formula & system & method & remark & solute binding energy relative to a substitutional site in bulk Cu, negative if bound [eV] \\
\hline
Si segregated at the Σ3 (112)[1$\bar{1}$0] symmetric tilt grain boundary in fcc Cu & substituting for Cu on the boundary plane, one solute atom per 0.63 nm² & r²SCAN & this method missed its lab check & -0.05 \\